Calculated properties

r²SCAN+rVV10 run on non-crystalline 66.7SiO2-33.3Ta2O5 (mol%) (remark: a learned potential made the glass; this method failed its lab check; its conductivities tend to be low) finished: Allen-Feldman thermal conductivity (600 K) = 0.735 W/(m K)
r²SCAN+rVV10 run on amorphous Si59Mg33Al8 oxide (remark: a learned potential made the glass; this method failed its lab check; its conductivities tend to be low) finished: Allen-Feldman thermal conductivity (100 K) = 0.486 W/(m K), Allen-Feldman thermal conductivity (150 K) = 0.698 W/(m K), Allen-Feldman thermal conductivity (200 K) = 0.844 W/(m K), Allen-Feldman thermal conductivity (250 K) = 0.946 W/(m K), Allen-Feldman thermal conductivity (400 K) = 1.12 W/(m K), Allen-Feldman thermal conductivity (500 K) = 1.18 W/(m K)
r²SCAN+rVV10 run on amorphous Al45La32Hf23 oxide (remark: a learned potential made the glass; this method failed its lab check; its conductivities tend to be low) finished: Allen-Feldman thermal conductivity (600 K) = 0.899 W/(m K)
r²SCAN+rVV10 run on non-crystalline 33.3Bi2O3-66.7TiO2 (mol%) (remark: a learned potential made the glass; this method failed its lab check; its conductivities tend to be low) finished: Allen-Feldman thermal conductivity (600 K) = 0.842 W/(m K)
r²SCAN+rVV10 run on non-crystalline Si93N7 (mass density 2.336 g cm⁻³) (remark: a learned potential made the glass; this method failed its lab check; its conductivities tend to be low) finished: Allen-Feldman thermal conductivity (100 K) = 0.466 W/(m K), Allen-Feldman thermal conductivity (150 K) = 0.618 W/(m K), Allen-Feldman thermal conductivity (200 K) = 0.704 W/(m K), Allen-Feldman thermal conductivity (250 K) = 0.755 W/(m K), Allen-Feldman thermal conductivity (400 K) = 0.822 W/(m K), Allen-Feldman thermal conductivity (500 K) = 0.840 W/(m K)
r²SCAN+rVV10 run on non-crystalline Al0.65Si0.35O0.67N0.67 (remark: a learned potential made the glass; this method failed its lab check; its conductivities tend to be low) finished: Allen-Feldman thermal conductivity (600 K) = 1.72 W/(m K)
r²SCAN+rVV10 run on non-crystalline 40GeO2-17.3Nb2O5-16Ta2O5-26.7HfO2 (mol%) (remark: a learned potential made the glass; this method failed its lab check; its conductivities tend to be low) finished: Allen-Feldman thermal conductivity (100 K) = 0.354 W/(m K), Allen-Feldman thermal conductivity (150 K) = 0.469 W/(m K), Allen-Feldman thermal conductivity (200 K) = 0.551 W/(m K), Allen-Feldman thermal conductivity (250 K) = 0.611 W/(m K), Allen-Feldman thermal conductivity (400 K) = 0.716 W/(m K), Allen-Feldman thermal conductivity (500 K) = 0.752 W/(m K)
r²SCAN+rVV10 run on non-crystalline Si0.56Mg0.44O0.654N0.604 (remark: a learned potential made the glass; this method failed its lab check; its conductivities tend to be low) finished: Allen-Feldman thermal conductivity (600 K) = 1.48 W/(m K)